{"compound": "triclinic Ti₃SeO₈", "space_group": "P1", "system": "N atom occupying an O lattice site (NO) (site 3 of 8), sublattice concentration 1/24", "method": "DFT-LDA", "total magnetization of the cell [μB]": 1, "largest single-site spin moment (m_max) [μB]": 0.811}
{"compound": "rhombohedral Gd₃YO₆", "space_group": "R-3", "system": "Al atom occupying an Y lattice site (AlY) (site 2 of 2), sublattice concentration 1/4", "method": "GGA-PBEsol", "total magnetization of the cell [μB]": 84, "largest single-site spin moment (m_max) [μB]": 6.850}
{"compound": "Mg2ZnWO6", "space_group": "R3", "system": "Ga substituting for Mg (site 2 of 2), 1 in 8", "method": "AM05+U", "remark": "doubtful: the moment doesn't fit the electron count, so bands are partly filled on this k-mesh", "total magnetization of the cell [μB]": 0.898, "largest single-site spin moment (m_max) [μB]": 0.217}
{"compound": "tetragonal TlCuMnSe₂", "space_group": "I-4m2", "system": "Bi atom occupying a Mn lattice site (BiMn), sublattice concentration 1/5", "method": "r2SCAN+rVV10", "remark": "not the ground state", "total magnetization of the cell [μB]": 19, "largest single-site spin moment (m_max) [μB]": 4.279}
{"compound": "orthorhombic HPN₂", "space_group": "P2₁2₁2₁", "system": "neutral N vacancy (VN) (3-fold site), 32-atom simulation cell", "method": "GGA-PBEsol", "total magnetization of the cell [μB]": 1, "largest single-site spin moment (m_max) [μB]": 0.129}
{"compound": "monoclinic RbVP₂S₇", "space_group": "C2", "system": "Br atom occupying a S lattice site (Br_S) (site 2 of 4), sublattice concentration 1/28", "method": "GGA-PBEsol", "total magnetization of the cell [μB]": 9, "largest single-site spin moment (m_max) [μB]": 1.885}
{"compound": "InAl3B2As6", "space_group": "P1", "system": "Si substituting for B (site 1 of 2), 1 in 4", "method": "GGA-PBEsol", "remark": "doubtful", "total magnetization of the cell [μB]": 0.000, "largest single-site spin moment (m_max) [μB]": 0.000}
{"compound": "tetragonal Cr₅Ir", "space_group": "P4/mmm", "system": "neutral Cr vacancy (VCr) (13-fold site), 24-atom simulation cell", "method": "GGA-PBEsol", "remark": "doubtful", "total magnetization of the cell [μB]": 1.699}
{"compound": "trigonal Mg₃Nb₆O₁₁", "space_group": "P-3m1", "system": "Cr atom occupying a Mg lattice site (CrMg) (6-fold site), sublattice concentration 1/6", "method": "r2SCAN+rVV10", "remark": "doubtful: the moment doesn't fit the electron count, so bands are partly filled on this k-mesh", "total magnetization of the cell [μB]": 2.381, "largest single-site spin moment (m_max) [μB]": 2.509}
{"compound": "orthorhombic Ga₂GeO₅", "space_group": "Pnnm", "system": "P atom occupying an O lattice site (PO) (site 2 of 4), sublattice concentration 1/20", "method": "DFT-LDA", "total magnetization of the cell [μB]": 1, "largest single-site spin moment (m_max) [μB]": 0.720}
{"compound": "monoclinic In₆N₂P₃As", "space_group": "Cm", "system": "Si atom occupying an As lattice site (SiAs), sublattice concentration 1/4", "method": "HISS", "remark": "doubtful", "total magnetization of the cell [μB]": 1}
{"compound": "monoclinic ZrTiGe₂O₈", "space_group": "P2", "system": "neutral Ge vacancy (VGe) (site 2 of 2), 24-atom simulation cell", "method": "PBEsol+SOC", "total magnetization of the cell [μB]": 3.999, "largest single-site spin moment (m_max) [μB]": 0.584, "highest atom-resolved orbital moment mL in absolute value [μB]": 0.003}
{"compound": "cubic SrTiO3", "space_group": "Pm-3m", "system": "Mo substituting for Ti, 1 in 8", "method": "r²SCAN", "remark": "doubtful: the moment doesn't fit the electron count, so bands are partly filled on this k-mesh", "total magnetization of the cell [μB]": 1.333, "largest single-site spin moment (m_max) [μB]": 0.643}
{"compound": "hexagonal WMo₃S₄Te₄", "space_group": "P-6m2", "system": "Bi atom occupying a S lattice site (BiS) (next to 3 Mo), sublattice concentration 1/16", "method": "r²SCAN", "remark": "doubtful", "total magnetization of the cell [μB]": 0.217, "largest single-site spin moment (m_max) [μB]": 0.045}
{"compound": "rhombohedral BaMg₂As₂O₈", "space_group": "R-3", "system": "neutral Ba vacancy (VBa), 52-atom simulation cell", "method": "GGA-PBEsol", "total magnetization of the cell [μB]": 2, "largest single-site spin moment (m_max) [μB]": 0.173}
{"compound": "orthorhombic In₆AlPAs₆", "space_group": "Imm2", "system": "neutral In vacancy (VIn) (site 1 of 3), 28-atom simulation cell", "method": "GGA-PBEsol", "remark": "doubtful", "total magnetization of the cell [μB]": 0.055, "largest single-site spin moment (m_max) [μB]": 0.013}